r2SCAN+U predicts that Ca$_{2}$ScWO$_{6}$ (No. 14) has a mean phonon frequency (Ca) of 205 cm-1, a mean phonon frequency (Sc) of 295 cm-1, a mean phonon frequency (W) of 187 cm-1 and a mean phonon frequency (O) of 412 cm-1.
r2SCAN gives NaGeTaO$_{5}$ (No. 15) a mean phonon frequency (Na) of 157 cm-1, a mean phonon frequency (Ge) of 305 cm-1, a mean phonon frequency (Ta) of 176 cm-1 and a mean phonon frequency (O) of 461 cm-1.
r2SCAN+rVV10 predicts that Ba$_{2}$CaAl$_{2}$P$_{4}$ (No. 12) has a mean phonon frequency (Ba) of 82 cm-1, a mean phonon frequency (Ca) of 187 cm-1, a mean phonon frequency (Al) of 284 cm-1 and a mean phonon frequency (P) of 244 cm-1.
r2SCAN+rVV10 predicts that AlSe (No. 194) has a mean phonon frequency (Al) of 291 cm-1 and a mean phonon frequency (Se) of 144 cm-1.
r2SCAN predicts that Pd$_{2}$O$_{2}$F$_{3}$ (No. 15) has a mean phonon frequency (Pd) of 236 cm-1, a mean phonon frequency (O) of 468 cm-1 and a mean phonon frequency (F) of 305 cm-1.
r2SCAN gives BaYF5 (C2/c) a mean phonon frequency (Ba) of 107 cm-1, a mean phonon frequency (Y) of 201 cm-1 and a mean phonon frequency (F) of 264 cm-1.
r2SCAN gives B$_{2}$AsP (No. 122) a mean phonon frequency (B) of 661 cm-1, a mean phonon frequency (As) of 244 cm-1 and a mean phonon frequency (P) of 413 cm-1.
r2SCAN+U gives Ba$_{3}$MnSb$_{2}$O$_{9}$ (No. 164) a mean phonon frequency of 290 cm-1, a Debye temperature of the mean phonon frequency of 555 K, a widest phonon gap of 32 cm-1, a zero point energy of 53.8 meV/atom and an isochoric specific heat at 298 K of 0.362 J/(g K).
r2SCAN predicts that CdSiP$_{2}$ (No. 122) has a mean phonon frequency (Cd) of 101 cm-1, a mean phonon frequency (Si) of 350 cm-1 and a mean phonon frequency (P) of 303 cm-1.
r2SCAN gives HfTiSnO$_{6}$ (No. 102) a mean phonon frequency (Hf) of 148 cm-1, a mean phonon frequency (Ti) of 295 cm-1, a mean phonon frequency (Sn) of 208 cm-1 and a mean phonon frequency (O) of 446 cm-1.
r2SCAN+U gives MgMnO$_{3}$ (No. 62) a mean phonon frequency (Mg) of 290 cm-1, a mean phonon frequency (Mn) of 341 cm-1 and a mean phonon frequency (O) of 468 cm-1.
r2SCAN gives In$_{6}$AsO$_{12}$ (No. 148) a mean phonon frequency (In) of 152 cm-1, a mean phonon frequency (As) of 238 cm-1 and a mean phonon frequency (O) of 421 cm-1.
r2SCAN+rVV10 predicts that BiAsO$_{3}$ (No. 14) has a mean phonon frequency (Bi) of 99 cm-1, a mean phonon frequency (As) of 247 cm-1 and a mean phonon frequency (O) of 408 cm-1.
r2SCAN predicts that AlAs has a mean phonon frequency (Al) of 303 cm-1 and a mean phonon frequency (As) of 177 cm-1.
r2SCAN+U predicts that Ni$_{3}$TeO$_{8}$ (No. 3) has a mean phonon frequency (Ni) of 281 cm-1, a mean phonon frequency (Te) of 241 cm-1 and a mean phonon frequency (O) of 454 cm-1.
r2SCAN+rVV10 gives GaSiAsS (P3m1) a mean phonon frequency (Ga) of 173 cm-1, a mean phonon frequency (Si) of 346 cm-1, a mean phonon frequency (As) of 172 cm-1 and a mean phonon frequency (S) of 258 cm-1.
r2SCAN+U gives Fe$_{3}$TeO$_{8}$ (No. 3) a mean phonon frequency of 383 cm-1, a Debye temperature of the mean phonon frequency of 735 K, a widest phonon gap of 0 cm-1, a zero point energy of 71.2 meV/atom and an isochoric specific heat at 298 K of 0.527 J/(g K).